DFT results

trigonal Hf3Zr6Ti3Fe2Se4 (P31m) by PET-OMat-S (machine-learned potential) -> atomic volume 18.5 Å^3/atom
orthorhombic SnGe6SeS4Te2 (Imm2) by PET-OMat-S (machine-learned potential) -> atomic volume 24.7 Å^3/atom
orthorhombic BiAs3Se3O4 (Amm2) by DFT-PBEsol -> atomic volume 16.5 Å^3/atom
tetragonal Ag4Sn (I4/m) by PET-MAD-S 1.6 (machine-learned potential) -> atomic volume 18.7 Å^3/atom
ZrNiAl-type ScRuSi by DFT (LDA) -> atomic volume 14.7 Å^3/atom
tetragonal Co2Pt3Cu (P4/mmm) by DFT (r2SCAN) -> atomic volume 13.4 Å^3/atom
Hf4Ni7PdSn4 (P-43m) by r²SCAN+rVV10 -> atomic volume 15.3 Å^3/atom
monoclinic Li2MgZrSe4 (P2/m) by DFT-PBEsol -> atomic volume 20.0 Å^3/atom
orthorhombic Ru2Ni3Si5 (Cmmm) by vdW-DF3-opt2 -> atomic volume 11.8 Å^3/atom
monoclinic MnCo2Ni4 (Cm) by DFT (r2SCAN) -> atomic volume 11.0 Å^3/atom
LaTiPt2Zn (I-4m2) by MACE-MPA-0 (machine-learned potential) -> atomic volume 20.2 Å^3/atom
orthorhombic PtSbSe (Pmn2_1) by DFT (r2SCAN) -> atomic volume 22.6 Å^3/atom